compound  system  theory  remark  decadic logarithm of the rate coefficient in s⁻¹ for reaction out of the adsorbed state at 250 °C
a-Si₃N₄ with an areal density of 4.3 per nm² for NH₂ and 4.3 per nm² for NH  reaction N-H* + SiH(NMe2)3 → N-Si(NMe2)3* + H2 (SiH(NMe2)3 = tris(dimethylamino)silane), 10 Pa gas pressure, 1.16 nm² cell  transition-state theory on rev-vdW-DF2//r2SCAN+rVV10  this method missed its lab check on sticking probabilities; its edge-sharing tetrahedra may be unusually reactive; one patch of a glass that a learned potential made; the adsorbed and transition states count from slightly different forms of the surface; the slab has a lower form; with estimated vibrations  -4.9